Calculated properties

When Ru5Al4 (I4/mmm, No. 139) is calculated with PET-OMat-S (machine-learned potential) (remark: without LO-TO splitting), the top zone-centre optical mode is 294 cm^-1.
We ran SevenNet-l3i5 (machine-learned potential) on SnCuAgTe3 (P21/m, No. 11) (remark: without LO-TO splitting) and found that its top zone-centre optical mode is 172 cm^-1.
When GaRh6Nb (P4/mmm, No. 123) is calculated with PET-OMat-S (machine-learned potential) (remark: without LO-TO splitting), the top zone-centre optical mode is 220 cm^-1.
When WTi2C2 (P4/mbm, No. 127) is calculated with PET-MAD-S 1.6 (machine-learned potential) (remark: without LO-TO splitting), the top zone-centre optical mode is 599 cm^-1.
When Cu2Nb (P6/mmm, No. 191) is calculated with PBEsol (remark: without LO-TO splitting), the top zone-centre optical mode is 253 cm^-1.
When Pt2SnTiS8 (P2/m, No. 10) is calculated with rVV10 (remark: without LO-TO splitting), the top zone-centre optical mode is 331 cm^-1.
When Ca3SeTe2 (P-3m1, No. 164) is calculated with LDA (remark: without LO-TO splitting), the top zone-centre optical mode is 247 cm^-1.
When Au2CO3 (P21/m, No. 11) is calculated with r2SCAN (remark: without LO-TO splitting), the top zone-centre optical mode is 1543 cm^-1.